cristobalite-type BPO4 (space group I-4) by an optimally tuned hybrid → calculated band gap 11.78 eV